First-principles data

4H-CSi, N interstitial, at the lowest point of the migration energy curve by r²SCAN (remark: a rival form or path lies close; not checked against measurements) => charge-state -1 relaxation volume, Fermi level pinned to the valence band edge 10.8 Å^3, relaxation volume in charge state -1 with the Fermi level at the conduction band minimum 10.4 Å^3
ZnEt2 adsorbed on bare TiN(111), ending in Ti, coverage 0.68 per nm², reacted: split into ZnC2H5 (on Ti), C2H2 (on Ti) and 3 × H (on Ti), 1 Zn-C and 3 C-H bonds opened by vdW-DF2 (remark: the same calculation in r2SCAN+rVV10 missed its lab check; other products may be lower) => reactive adsorption energy from the gas (negative if exothermic) -5.64 eV